HSE06 hybrid DFT predicts that Al on Ga's site next to As on N's site in wurtzite GaN (P63mc) has a spin magnetic moment in the +1 charge state of 1 μ_B and a spin magnetic moment in the 0 charge state of 0 μ_B.

r2SCAN meta-GGA predicts that the (100) surface of PtGaCrO6 (P42nm) (ending in 3 O over PtGaCr) has a surface energy per unit area of 1.35 J/m².

r2SCAN+rVV10 gives MoNb₂S₆ (C2/m, no. 12) a calculated monolayer bandgap Eg of 0.00 eV.

r2SCAN with HSE06 band edges gives chalcopyrite MgGeAs₂ a p-type pinning energy E_pin(p) − E_VBM of 0.15 eV and a depth of the n-type pinning level below EC of 0.10 eV.

r2SCAN+U predicts that a randomly substituted solid solution of NiCoGeO₄ (Fd3̄m, no. 227) has an average volume per atom of 10.2 Å³/atom.

HSE06 hybrid DFT predicts that antisite barium on the bismuth sublattice (BaBi) in Bi₂BaB₄O₁₀ (P2₁/c, no. 14) (Wyckoff position 4e at (0.27, 0.65, 0.63)) (remark: further charges may be stable) has a (+1/0) CTL above the VBM of 0.36 eV, a (+1/0) CTL below the CBM of 4.34 eV, a (0/-1) CTL above the VBM of 0.70 eV and a (0/-1) CTL below the CBM of 4.00 eV.

r2SCAN meta-GGA gives ilmenite-type ZnGeO₃ a ΔHf of -1.76 eV/atom.

r2SCAN+rVV10 with HSE06 band edges predicts that Zr on La's site in La3Au3Bi4 (I-43d) (in the growth that favours it most) has a defect formation energy with EF halfway between the VBM and CBM of 0.86 eV.

r2SCAN meta-GGA gives a (101̄1)-oriented Zn₃Pt₂La surface (P6/mmm, no. 191) (terminated by half a plane of Zn over Pt) a tensile surface stress τ averaged over in-plane directions of 1.3 N/m.

r2SCAN meta-GGA gives a random alloy of Sr0.476Ba0.524TiO3 (Pm-3m) (remark: The cell didn't keep the structure that is given, since the atoms of one kind of site moved 0.11 Å together, so its values are those of a distorted form) an average Sr–O bond length of 2.79 Å and an average Ba–O bond length of 2.82 Å.

HSE06 hybrid DFT predicts that a (110)-oriented Zn₂SrF₆ surface (C2/m, no. 12) (terminated by F over F and Zn, from the bulk band edges) has an ionization potential of 9.25 eV.

r2SCAN with HSE06 band edges gives a nitrogen atom occupying an oxygen lattice site (NO) in PdZnSr₂O₅ (Cmc2₁, no. 36) (Wyckoff position 4a (0, 0.27, 0.03)) a zero-phonon line for hole capture in charge state -1 of 1.71 eV, a Franck–Condon shift for hole capture at charge -1 of 0.44 eV, an average phonon energy ⟨ħω⟩ for hole trapping at a defect of charge -1 of 48 meV, a lower bound on the Huang–Rhys factor S for hole capture in charge state -1 of 9.1, a classical activation energy for non-radiative capture of a hole by the defect with charge -1 of 0.93 eV and a PL peak position for radiative hole capture by the -1 charge state of 1.27 eV.